Computed values

PBEsol predicts that InFeO3 (P63/mmc) (-3% biaxial strain in the (0001) plane) has a magnetic moment of 0.50 μB/atom.
PBE gives Mn$_4$Ni$_3$Pd (Im$\bar{3}$m, cubic) a magnetic moment of 0.00 μB/atom.
r2SCAN predicts that In$_3$CrMn$_2$O$_9$ (Cmcm, orthorhombic) has a magnetic moment of 0.73 μB/atom.
r2SCAN predicts that Fe3Si (Fm-3m) has a magnetic moment of 1.65 μB/atom. Measurements on it find a saturation moment per atom of 1.27 μB (D0_3, 6.5 K, bulk, prepared at 800 C).
LDA predicts that Ca$_2$FeCoO$_6$ (Fm$\bar{3}$m, cubic) (lattice parameters set to Sr$_2$FeCoO$_6$ values) has a magnetic moment of 0.53 μB/atom.
PBE+U gives NaVNbO$_4$ (C2, monoclinic) a magnetic moment of 0.21 μB/atom.
PBEsol gives BeMnSeS (Pmm2, orthorhombic) (remark: not the ground state) a magnetic moment of 1.25 μB/atom.
PBE gives VTaO4 (I-4m2) (-2% biaxial strain in the (110) plane) a magnetic moment of 0.32 μB/atom.